Simulation summary

Compound; Space group; Case; Method; Remark; Engineering strain corresponding to the ideal tensile strength [%]
NiSi2; Fm-3m; fluorite-type structure, in tension along [100], other stresses relaxed; GGA-PBEsol; "not checked against measurements; in r2SCAN an instability sets in before the peak"; 62.5
NiGe; Pnma; MnP-type structure, axes b < a < c, in tension along [001], other stresses relaxed; r²SCAN; not checked against measurements; 8.5
HfB2; P6/mmm; AlB2-type structure, in tension along [0001], other stresses relaxed; GGA-PBEsol; not checked against measurements; 32.5
ZnO; P6_3mc; wurtzite structure, in tension along [2-1-13], other stresses relaxed; r²SCAN; not checked against measurements; 20
Re; P63/mmc; in tension along [0001], other stresses relaxed; RPBE; "not checked against measurements; in r2SCAN the structure is unstable, or nearly so, even before it's strained; earlier instabilities weren't tested"; 20
Mo5Si3; I4/mcm; W5Si3-type structure, in tension along [100], other stresses relaxed; RPBE; not checked against measurements; 17.5
AlV2C; P6_3/mmc; MAX-phase structure, in tension along [2-1-10], other stresses relaxed; RPBE; "not checked against measurements; in r2SCAN an instability sets in before the peak"; 24.1
CdSe; F-43m; in tension along [111], other stresses relaxed; r²SCAN; not checked against measurements; 16.4